{"compound": "the aqueous oxidation of the Si-H bond of Si(OSiH3)2(SiH3)-H (a cluster model of silicon's native oxide) by ClO⁻", "system": "3 further explicit waters, etchant at 1 mol/L, multistep oxidation", "method": "B3LYP-D4/C-PCM", "remark": "this method missed its lab check; only the oxidant's O transfer was searched, and its Cl transfer may be much faster", "Gibbs free energy increase at 25 °C between the two points that define the ωB97M-V barrier [kJ/mol]": 60.0}
{"compound": "H₃O⁺-mediated Ge–O bond hydrolysis in Ge(SiH₃)₃–OH (SiGe cluster model) in aqueous solution", "system": "3 extra explicit H2O, [etchant] = 1 M, associative pathway", "method": "B3LYP-D4/C-PCM", "remark": "this method missed its lab check", "Gibbs free energy increase at 25 °C between the two points that define the ωB97M-V barrier [kJ/mol]": 35.8}
{"compound": "Si-O bond cleavage in Si(OH)F₂-OH by H₂F₃⁻ in aqueous solution", "system": "3 extra explicit H2O, [etchant] = 1 M, associative pathway", "method": "B3LYP-D4/C-PCM", "remark": "this method missed its lab check", "Gibbs free energy increase at 25 °C between the two points that define the ωB97M-V barrier [kJ/mol]": 26.8}
{"compound": "aqueous cleavage of the B-O bond of B(OH)2-OPO(OH)2 (a cluster model of borophosphosilicate glass) by H3PO4", "system": "3 extra explicit H2O, [etchant] = 1 M, associative pathway", "method": "B3LYP-D4/C-PCM", "remark": "this method missed its lab check; a lower path may exist", "Gibbs free energy increase at 25 °C between the two points that define the ωB97M-V barrier [kJ/mol]": 25.8}